Within r2SCAN+rVV10 on rescaled r2SCAN geometries, P_i diffusion in CoAl in Pm-3m, No. 221 (remark: not checked against measurements; run without spin, though r2SCAN would give the crystal moments; the small cell strains the interstitial, raising its energy; the small cell strains the saddle, raising its energy) is found to have a migration barrier for 3D diffusion without ZPE correction of 0.20 eV and an Em for 3D diffusion (incl. r2SCAN ZPE) of 0.18 eV.
One He atom in amorphous In2O3 network (at one cell's bottleneck, in a ring of 4 In and 4 O atoms, centred 1.68 Å from the nearest atom of the undisturbed glass, closest contact He to O 2.03 Å) was studied in r2SCAN on r2SCAN+rVV10 geometries (remark: not checked against measurements; a learned potential made the glass; a lower path may be missing), where its permeation activation energy EP (maximum along the most favorable pathway through the glass, measured from the free gas) equals 2.07 eV and its energy barrier for diffusion along the easiest path through the glass (highest point minus lowest-energy site) equals 1.52 eV.
Within GGA-PBEsol, the band of the Ge-Cl stretch of Cl bonded to Ge (one mode per cell) at the reacting site before the step MoO2Cl* → MoO2* + Cl* (earlier: MoO2Cl2 dissociates at its bond to Cl) on clean p(2×2)-reconstructed Ge(100) surface with asymmetric dimers (lateral cell size 1.3 nm²) (remark: not checked against measurements; rough, from few k-points) is found to have a total in-plane IR intensity per cell (both components added) of 16 km/mol.
Within DD-PBE0 on HSE06 geometries, a Ga atom occupying a Si lattice site paired with a Na interstitial in alpha-quartz SiO2 in P3221, No. 154 (charge +1, spin 1/2, about C1 symmetry, nucleus: Na with 6 O at 2.18 to 2.58 Å, part of the defect, 3.47 Å from the atom with the most spin) (remark: HSE06, which gave the structure, may spread the hole too far; the isotropic part lacks core polarization) is found to have an isotropic ²³Na HFCC of 0.00 MHz and a ²³Na axial hyperfine parameter b (with A∥ = a + 2b) of 0.43 MHz.
A free-standing 0.71 nm thick (111) film of Au in Fm-3m (3 atomic layers, with 6.8 F atoms/nm² adsorbed in an ordered layer on the top face, 300 K, current along [10-1]) was studied in RPBE on rescaled r2SCAN geometries (remark: not checked against measurements), where its width-normalised ballistic conductance for a chemical potential shift of -0.2 eV equals 5.23 G₀/nm, its width-normalised ballistic conductance for a chemical potential shift of -0.1 eV equals 5.37 G₀/nm, its width-normalised ballistic conductance for a chemical potential shift of +0.1 eV equals 5.53 G₀/nm and its width-normalised ballistic conductance for a chemical potential shift of +0.2 eV equals 5.59 G₀/nm.
The Co_Cu + O_i defect complex in Cu in Fm-3m, No. 225 (108-site cell, d_pair = 4.04 Å, 1 host neighbor in common, CN(O–Cu) = 6) was studied in r²SCAN, where its shortest O-Cu interatomic distance equals 1.96 angstrom.
Within B3LYP-D4/C-PCM with no outer waters, the [WF(OH)5]²⁻ anion in water (six-coordinate octahedral, total spin 1) is found to have an internuclear distance of the W–F bond of 2.046 angstrom, a shortest W–OH bond length of 1.999 angstrom and a largest W–O(hydroxido) bond distance of 2.105 angstrom.
the reaction CH3CH(CH3)NC(CH2)NCH(CH3)CH3* → CH3CH(CH3)NC(CH2)NC(CH3)CH3* + H* on Al/Cu-terminated η2-CuAl(001) (axes b < c < a) was studied in RPBE//rev-vdW-DF2, where its Ea from the adsorbed reactant equals 1.34 eV.